DFT results

We ran r2SCAN+rVV10 on orthorhombic CsRb2Cl3 (space group #71) and found that its nearest neighbours (Rb–Cl) is 3.25 Å and its nearest neighbours (Cs–Cl) is 3.35 Å. When PbCuTe2O7 (space group Pbcm) is calculated with r2SCAN+U, the nearest neighbours (Te–O) is 1.86 Å, the nearest neighbours (Cu–O) is 1.94 Å and the nearest neighbours (Pb–O) is 2.56 Å.